First-principles data

crystal  symmetry  method  elastic Debye temperature [K]
Y4Cu4O4SSe3  P4mm  PBEsol  344.3